Simulation summary

Formula & System & Method & Remark & Result \\
\hline
fluorine interstitial defect in amorphous In-Ga-Zn oxide of metal composition In:Ga:Zn = 3:2:1 & fluoride site at q = -1, bond lengths F–Zn 2.00 and 2.40 Å, F–In 2.26 Å, E_F at the CBM, referenced to ½F2 & DD-PBE0 & a learned potential made the glass; not checked against measurements; one site in one model & formation energy of the defect in the -1 charge state -3.49 eV \\
N2 as a molecular interstitial in an amorphous oxide with cation composition In:Ga = 3:1 & void-adjacent site where it sits as molecular N2 in charge state 0, neither N bonded to a metal, E_F at the CBM, relative to N2 gas & HSE06 (relaxed in HSE06) & a learned potential made the glass; not checked against measurements; without dispersion; one site in one model & formation energy of the defect in the 0 charge state 1.53 eV \\
SiICH2CHCH2 adsorbed on Ni-terminated δ-Ni2Si(100) (axes b < a < c) & - & rev-vdW-DF2 & this method missed its lab check & formation energy ΔE_f with respect to gaseous CH4, SiH4, HI and H2 -0.28 eV \\
cyclo[C(CH3)CH2CH2CHCH]* on Ir(211) & - & optB88-vdW//rev-vdW-DF2 & the same calculation in rev-vdW-DF2 missed its lab check & formation energy relative to CH4(g) and H2(g) 3.17 eV \\